DFT results

CrAmOS₂ [C2/m] by r2SCAN => energy above hull 0.0 meV/atom, cohesive energy 4.91 eV/atom, density 7.54 g/cm³, formation energy with spin-orbit coupling -2.033 eV/atom
Ba₂Mg₄Ga₃Al [P4̄m2] by r2SCAN => unscreened plasma energy of free electrons 4.37 eV, least unscreened plasma energy over polarisations 3.77 eV, lowest plasmon 10.83 eV, sunlight absorbed by an opaque piece 40 %, daylight through a 10 nm film 30 %, width of hyperbolic range 0.00 eV
PdTcF₆ [R3̄] by r2SCAN => net moment 0.12 μB/atom
Ca₃Fe₂TiO₈ [P2₁] by r²SCAN+U => calculated least direct gap 2.57 eV